Computed values

PET-MAD-S 1.6 (machine-learned potential) run on GaBAsSb (space group P3m1) finished: shear modulus (Hill average) = 46.91 GPa, Young's modulus (Hill average) = 116.5 GPa, elastic constant C11 = 131.1 GPa, elastic constant C12 = 33.74 GPa, elastic constant C13 = 44.70 GPa, elastic constant C33 = 180.0 GPa
rVV10 run on Bi4Te4I3Cl (space group Cm) finished: shear modulus (Hill average) = 11.44 GPa, Young's modulus (Hill average) = 29.31 GPa, Poisson's ratio (Hill average) = 0.280, hole mass (harmonic mean over directions) = 0.614 m_e
PET-OMat-S (machine-learned potential) run on Mg3TiRh4 (space group P4/mmm) finished: shear modulus (Hill average) = 64.31 GPa, Young's modulus (Hill average) = 166.1 GPa, elastic constant C11 = 227.0 GPa, elastic constant C12 = 84.79 GPa, elastic constant C13 = 92.85 GPa, elastic constant C33 = 199.6 GPa
PET-OMAD-S (machine-learned potential) run on Ag3Al (space group P-6m2) finished: shear modulus (Hill average) = 30.11 GPa, Young's modulus (Hill average) = 82.78 GPa, elastic constant C11 = 150.0 GPa, elastic constant C12 = 98.08 GPa, elastic constant C13 = 80.43 GPa, elastic constant C33 = 171.8 GPa
HSE run on Ba-Pt compound BaPt (space group R-3m) finished: shear modulus (Hill average) = 5.45 GPa, Young's modulus (Hill average) = 15.01 GPa, elastic constant C11 = 51.96 GPa, elastic constant C12 = 37.34 GPa, elastic constant C13 = 3.71 GPa, elastic constant C33 = 22.92 GPa
MACE-MPA-0 (machine-learned potential) run on Ca-Sc-Cu-Pb compound CaScCu2Pb2 (space group P-3m1) finished: shear modulus (Hill average) = 28.49 GPa, Young's modulus (Hill average) = 72.03 GPa, elastic constant C11 = 124.0 GPa, elastic constant C12 = 38.33 GPa, elastic constant C13 = 31.33 GPa, elastic constant C33 = 52.28 GPa
MACE-MPA-0 (machine-learned potential) run on SrPbCdO2ICl (space group Cm) finished: shear modulus (Hill average) = 13.26 GPa, Young's modulus (Hill average) = 34.72 GPa, Poisson's ratio (Hill average) = 0.309, longitudinal speed of sound in a polycrystal = 2.936 km/s, transverse speed of sound in a polycrystal = 1.543 km/s, elastic Debye temperature = 174.3 K
LDA run on CuAgCdGeTe4 (space group I-4) finished: shear modulus (Hill average) = 16.84 GPa, Young's modulus (Hill average) = 45.82 GPa, highest zone-centre vibration of the computed cell = 223.5 cm⁻¹, energy of mixing from Cu2CdGeTe4 and Ag2CdGeTe4 in the I-42m structure = -1.728 meV/atom, Poisson's ratio (Hill average) = 0.361, longitudinal speed of sound in a polycrystal = 3.545 km/s